Computed values

| Crystal | Space group | System | Theory | Remark | Result | expt. |
|---|---|---|---|---|---|---|
| Ni₂PClBr₂ | - | sheet, uniaxial strain of +1.5% in the sheet plane, transverse to the shortest primitive vector | RPBE | - | theoretical band gap 0.0 eV | - |
| MoWS₂Se₂ | P6̄m2 | - | PBE+D3(BJ) | - | formation energy -0.8 eV/atom | - |
| wurtzite SiGe | P6₃mc | +2.4% uniaxial strain parallel to [112̄0] | BLYP | - | energy relative to the unstrained cell 5.269 meV/atom; uniaxial stress, positive in tension 2.993 GPa | - |
| TaNb₃Co₈ | R3m | - | PBE | - | density of states within about 0.4 eV of the Fermi level 1.551 states/eV per atom; spin polarisation near the Fermi level -5.09 %; largest spin moment on one atom 0.224 μB | - |
| Rb₆ClBr₅ | C2/m | ε_biax = +1% in the (100) plane, all other strains zero | HSE06@PBE | - | theoretical band gap 5.2 eV | - |
| Ta3Nb2N5 | Cm | - | PBEsol | - | lattice constant a 12.53 Å; lattice constant b 2.928 Å; lattice constant c 5.824 Å; density 12.47 g/cm³; mean distance to the nearest neighbour 2.209 Å; β of the conventional cell 95.60 ° | - |
| RuCuAl4 | P4/mmm | +2% biaxial strain in the (001) plane | r2SCAN | - | strain normal to the (001) plane -0.840 % | - |
| Cd₃SeTe₂ | P3m1 | P3m1 site ordering, fraction of unlike pairs = 17% | PET-OMAD-S+D3(BJ) (machine-learned potential) | - | volume 31 Å³/atom | - |
| AuIn | Cmmm | at 1.5 GPa | PBEsol | - | density of states within about 0.2 eV of the Fermi level 0.257 states/eV per atom; mean Fermi velocity 13.49 10⁵ m/s | - |
| CsRbTiF₆ | P3m1 | - | PBE | - | theoretical band gap 5.0 eV | - |
| Rb₂LuAgI₆ | Fm3̄m | - | PBE | doubtful: it includes the strain energy of another functional's geometry | formation energy -1.3 eV/atom | - |
| Na2ZnO2 | P21/c | - | PBE | - | formation energy -1.3 eV/atom | Na2ZnO2 (phase not stated): formation enthalpy -188 kcal/mol, or -1.63 eV/atom (298 K) |
| stannous selenide | - | sheet, isotropic in-plane strain of +0.75% | WC | - | ionization energy 4.4 eV | - |
| MnRuO₃ | R3c | under biaxial strain of +2% in the (0001) plane | PW91 | - | density of states within about 0.2 eV of the Fermi level 0.426 states/eV per atom; spin polarisation near the Fermi level 93.99 %; largest spin moment on one atom 3.372 μB | - |
| Co3Pt2Pd | P4/mmm | +1.6% uniaxial strain along [110], other dimensions held | SevenNet-l3i5 (machine-learned potential) | - | uniaxial stress, positive in tension 3.718 GPa | - |
| Zr₂Ge₂PF | P4mm | - | PBE | doubtful | density of states within about 0.2 eV of the Fermi level 0.285 states/eV per atom | - |